Simulation summary

Calculations on an antiparallel-stacked PtSe₂ bilayer (interlayer sliding, AbC AcB → AbC BaC) (biaxial strain of +4%, stacking sequence read from the bottom up, capital letters denote anions) with DFT (LDA) (remark: the same calculation in r2SCAN+rVV10 missed its lab check) yield a width of a shear domain wall (Frenkel-Kontorova model) of 2.64 nm.
Calculations on parallel bilayer InSe sliding from the AbbA BccB to the AbbA CaaC configuration (biaxial strain of -2%, stacking sequence read from the bottom up, capital letters denote anions) with optB86b-vdW (remark: the same calculation in r2SCAN+rVV10 missed its lab check; sensitive to the choice of valence shells) yield a width of a shear domain wall (Frenkel-Kontorova model) of 3.57 nm.
Calculations on a parallel MoS₂ bilayer whose stacking order changes from AbA BcB to AbA CaC as one layer slides over the other (1 GPa out-of-plane compression, bottom-to-top site notation, anions capitalized) with r2SCAN+rVV10 (remark: this method missed its lab check) yield a width of a shear domain wall (Frenkel-Kontorova model) of 3.50 nm.
With DFT (LDA), we obtain for the AcBbA BcCaB → AcBbA CaAbC sliding pathway of bilayer α-In₂Se₃ with its four-coordinate sides face to face (stacking sequence read from the bottom up, capital letters denote anions) (remark: the same calculation in r2SCAN+rVV10 missed its lab check; a layer's own planes slip at some shifts, so it may keep its form only by symmetry) a width of a shear domain wall (Frenkel-Kontorova model) of 3.30 nm.
With optB86b-vdW, we obtain for a parallel MoSe₂ bilayer whose stacking order changes from AbA BcB to AbA CaC as one layer slides over the other (biaxial strain of +4%, stacking sequence read from the bottom up, capital letters denote anions) (remark: the same calculation in r2SCAN+rVV10 missed its lab check; sensitive to the choice of valence shells) a width of a shear domain wall (Frenkel-Kontorova model) of 3.19 nm.
Calculations on a parallel WSe₂ bilayer whose stacking order changes from AbA BcB to AbA CaC as one layer slides over the other (biaxial strain of -1%, stacking sequence read from the bottom up, capital letters denote anions) with optB86b-vdW (remark: the same calculation in r2SCAN+rVV10 missed its lab check; sensitive to the choice of valence shells) yield a width of a shear domain wall (Frenkel-Kontorova model) of 4.35 nm.
With rev-vdW-DF2, we obtain for an antiparallel-stacked SnS₂ bilayer (interlayer sliding, AbC AcB → AbC BaC) (biaxial strain of -4%, stacking sequence read from the bottom up, capital letters denote anions) (remark: the same calculation in r2SCAN+rVV10 missed its lab check; sensitive to the choice of valence shells) a width of a shear domain wall (Frenkel-Kontorova model) of 4.06 nm.
With rev-vdW-DF2, we obtain for an antiparallel bilayer of HfS2 sliding from AbC AcB to AbC BaC stacking (sites lettered from the bottom, anions in capitals) (remark: the same calculation in r2SCAN+rVV10 missed its lab check; sensitive to the choice of valence shells) a width of a shear domain wall (Frenkel-Kontorova model) of 4.78 nm.
With r2SCAN+rVV10, we obtain for a parallel bilayer of WS2 sliding from AbA BcB to AbA CaC stacking (at +2% biaxial strain, sites lettered from the bottom, anions in capitals) (remark: this method missed its lab check) a width of a shear domain wall (Frenkel-Kontorova model) of 4.21 nm.
Calculations on an antiparallel-stacked HfSe₂ bilayer (interlayer sliding, AbC AcB → AbC BaC) (1 GPa out-of-plane compression, bottom-to-top site notation, anions capitalized) with DFT (LDA) (remark: the same calculation in r2SCAN+rVV10 missed its lab check) yield a width of a shear domain wall (Frenkel-Kontorova model) of 3.72 nm.
With DFT (LDA), we obtain for bilayer H-MoTe₂ at 0° twist with one layer sliding from the AbA BcB to the AbA CaC configuration (4 GPa out-of-plane compression, bottom-to-top site notation, anions capitalized) (remark: the same calculation in r2SCAN+rVV10 missed its lab check) a width of a shear domain wall (Frenkel-Kontorova model) of 1.91 nm.
Calculations on R-stacked bilayer BN switching from Ab Bc to Ab Ca stacking by interlayer sliding (4 GPa out-of-plane compression, bottom-to-top site notation, anions capitalized) with r2SCAN+rVV10 (remark: this method missed its lab check) yield a width of a shear domain wall (Frenkel-Kontorova model) of 4.76 nm.